Compound  Space group  System  Method  Remark  Result
SnRhNiLaSb  P4/nmm, No. 129  -  r2SCAN  metallic, and in good metals electrons carry most of the heat  B/G ratio 2.95; longitudinal elastic wave velocity (v_l) 4.29 km s⁻¹; transverse speed of sound 2.08 km s⁻¹; Debye velocity 2.33 km s⁻¹; T_Debye 252 K; minimum lattice thermal conductivity 0.62 W/mK
Tb₃SmCs₄Se₈  R-3m, No. 166  -  r2SCAN+rVV10  -  ΔE_hull 3 meV per atom; density 5.74 g/cm3
CoAgSe₂  R-3m, No. 166  -  r2SCAN shifted to the HSE06 gap  -  index of refraction at 589 nm for light polarized perpendicular to the c-axis 4.48; index of refraction along c at a wavelength of 589 nm 4.74
AlPbKCl₆  P312, No. 149  -  r2SCAN+rVV10  -  valence-band separation E_v1 − E_v2 0.50 eV
AgRhS2  R3m  -  r2SCAN  -  electron effective mass m* 0.31 m0
CoAl4  Cmmm  -  r2SCAN  -  R at λ = 450 nm 55 %; R at λ = 550 nm 59 %; R at λ = 633 nm 62 %; R at λ = 650 nm 62 %
In₂Ni₃Ti₂  R-3m, No. 166  -  r2SCAN  metallic, and in good metals electrons carry most of the heat  B/G ratio 2.27; longitudinal elastic wave velocity (v_l) 5.08 km s⁻¹; transverse speed of sound 2.68 km s⁻¹; Debye velocity 2.99 km s⁻¹; T_Debye 356 K; minimum lattice thermal conductivity 0.93 W/mK
Mn₂HgCuO₆  C2/m, No. 12  -  r2SCAN+U  -  electron effective mass m_n* (density of states) 2.9 m0; effective conduction band density of states (300 K) 1.2e+20 cm⁻³; energy of the next same-spin conduction band above the lowest conduction band 0.37 eV; effective mass of holes 3.5 m0; m_dh* 3.8 m0; effective density of states for holes at T = 300 K 1.8e+20 cm⁻³
IrGaCaO₆  P-31c, No. 163  -  r2SCAN  -  mean Bader basin volume V_Bader of Ca 12.3 Å3; mean Bader basin volume V_Bader of Ga 7.0 Å3; mean Bader basin volume V_Bader of Ir 10.2 Å3; mean Bader basin volume V_Bader of O 13.9 Å3
Mg3Mn2O8  Cmce  -  r2SCAN+U  -  cell volume per atom 11 A^3/atom
AgLa₂O₄  I4/mmm, No. 139  -  r2SCAN  -  elastic constant C11 274 GPa; elastic constant C12 127 GPa; elastic constant C13 55.5 GPa; elastic constant C33 189 GPa; elastic constant C44 28.7 GPa; elastic constant C66 93.6 GPa
VAlAsO₆  P4₂nm, No. 102  -  r2SCAN+U  -  absolute value of eQV_zz/h at the vanadium nucleus 11.9 MHz; highest-frequency V NQR line 2.54 MHz; EFG V_zz (As) -1.27 ×10²¹ V/m²; electric field gradient asymmetry η at the arsenic nucleus 0.29; absolute value of eQV_zz/h at the arsenic nucleus 9.53 MHz; highest-frequency As NQR line 4.83 MHz
Co₃TlO₆  C2/m, No. 12  -  r2SCAN+U  -  elastic constant C46 10.8 GPa
Ga₂Ni₅Ti  I4/mmm, No. 139  -  r2SCAN  -  cell volume per atom 12 A^3/atom
AgNaKPS₄  I-4, No. 82  -  r2SCAN  -  average Bader charge of K 0.84 e; average Bader charge of Na 0.86 e; average Bader charge of Ag 0.43 e; average Bader charge of P 1.54 e; average Bader charge of S -0.92 e
BiSm₂O₂  I4/mmm, No. 139  -  r2SCAN  -  absolute value of eQV_zz/h at the oxygen nucleus 0.568 MHz; highest-frequency O NQR line 0.170 MHz
RhFeTeO₆  P4₂nm, No. 102  -  r2SCAN+U  -  Fe 3d orbital occupancy per atom 5.6; band center ε_3d − E_VBM of occupied Fe states -6.73 eV; Rh 4d orbital occupancy per atom 7.2; band center ε_4d − E_VBM of occupied Rh states -2.36 eV; Te 5s orbital occupancy per atom 0.8; band center ε_5s − E_VBM of occupied Te states -11.09 eV
YScRuPt  F-43m  99Ru Mössbauer spectrum  r2SCAN  -  isomer shift at Ru nuclei with respect to a metallic Ru absorber -0.22 mm/s; nuclear quadrupole coupling constant of ruthenium 0.00 mm/s
Zr₃GaN₂  P6₃/mmc, No. 194  -  r2SCAN  -  Ga 4s orbital occupancy per atom 1.2; mean energy of the filled gallium 4s states measured from the Fermi level -5.97 eV; Ga 4p orbital occupancy per atom 2.2; mean energy of the filled gallium 4p states measured from the Fermi level -2.23 eV; Zr 4d orbital occupancy per atom 2.7; mean energy of the filled zirconium 4d states measured from the Fermi level -3.04 eV
CaRhZn4  Pmma  -  r2SCAN  -  EFG V_zz (Ca) 1.23 ×10²¹ V/m²; electric field gradient asymmetry η at the calcium nucleus 0.23; absolute value of eQV_zz/h at the calcium nucleus 1.21 MHz; highest-frequency Ca NQR line 0.259 MHz; EFG V_zz (Rh) -5.74 ×10²¹ V/m²; electric field gradient asymmetry η at the rhodium nucleus 0.54
tavorite LiMnPO₄F  -  -  HSE06  -  theoretical smallest direct band-gap energy E_g,dir 3.14 eV
MgZn3(CO3)4  R-3  -  r2SCAN  -  elastic constant C11 267 GPa; elastic constant C12 108 GPa; elastic constant C13 77.4 GPa; elastic constant C33 164 GPa; elastic constant C44 48.0 GPa; elastic constant C14 -11.0 GPa
VSbO2Cl  P21/m  121Sb Mössbauer spectrum  r2SCAN  -  Sb isomer shift relative to InSb -5.29 mm/s; nuclear quadrupole coupling constant of antimony 14.61 mm/s; EFG V_zz (Sb) -33.3 ×10²¹ V/m²; electric field gradient asymmetry η at the antimony nucleus 0.66
Al₉Pt₂Y₃  Immm, No. 71  -  r2SCAN  -  bulk modulus 95 GPa
MnWO4  I-4m2  -  r2SCAN+U  -  NN W–O separation 1.89 Å; NN Mn–O separation 2.09 Å
MgTlCsBr₄  P2₁/m, No. 11  -  r2SCAN+rVV10  -  average Bader charge of Cs 0.86 e; average Bader charge of Tl 0.70 e; average Bader charge of Mg 1.68 e; average Bader charge of Br -0.81 e
Co6NiPt5  Immm  -  r2SCAN  -  worst-axis ρ_0λ 11.2 ×10⁻¹⁶ Ω m²; transport spin polarization 54 %
Cu₆GdNaO₈  Pm-3, No. 200  -  r2SCAN  -  NN Cu–O separation 1.96 Å; NN Gd–O separation 2.37 Å; NN Na–O separation 2.43 Å
FeNiIr4Ga2  P4/mmm  -  r2SCAN  -  R at λ = 450 nm 58 %; R at λ = 550 nm 55 %; R at λ = 633 nm 56 %; R at λ = 650 nm 56 %
FeBiSbO₆  P-3, No. 147  -  r2SCAN+U  -  mean Bader basin volume V_Bader of Bi 15.6 Å3; mean Bader basin volume V_Bader of Fe 7.5 Å3; mean Bader basin volume V_Bader of Sb 9.0 Å3; mean Bader basin volume V_Bader of O 13.4 Å3
NaBaNdGe3O9  P212121  -  r2SCAN  -  average Bader charge of Na 0.89 e; average Bader charge of Ba 1.68 e; average Bader charge of Nd 2.29 e; average Bader charge of Ge 2.43 e; average Bader charge of O -1.35 e
GaRhNb₆  Pm-3, No. 200  -  r2SCAN  -  average Bader charge of Nb 0.45 e; average Bader charge of Rh -1.73 e; average Bader charge of Ga -0.94 e